First-principles data

formula, system, theory, remark, ¹⁷O C_Q magnitude (mean of 8 sites) [MHz], min abs(C_Q) of ¹⁷O over 8 sites [MHz], 8-site maximum of the magnitude of C_Q = eQV_zz/h for O-17 [MHz], standard deviation (1σ) of the magnitude of the ¹⁷O quadrupolar coupling constant C_Q over 8 sites [MHz]
amorphous-phase Ga2O3, O atom (of those within 4 Å) whose 1s level changes most at an O vacancy holding two H (charge 0), r²SCAN, such values missed their lab check; a learned potential made the glass, 5.67, 4.47, 6.61, 0.70
amorphous InGaZnO4 quenched at 3 K/ps, O atom (of those within 4 Å) whose 1s level changes most at an O vacancy holding two H (charge 0), HSE06 on r²SCAN geometries, such values missed their lab check; a learned potential made the glass; some sites include a lasting rearrangement of the glass, 4.67, 2.33, 6.44, 1.61